1. MoIr2CuAl4 [#99]: DFT-PBEsol S-wave velocity of the polycrystalline material 2.835 km/s, ΘD (elastic) 395.8 K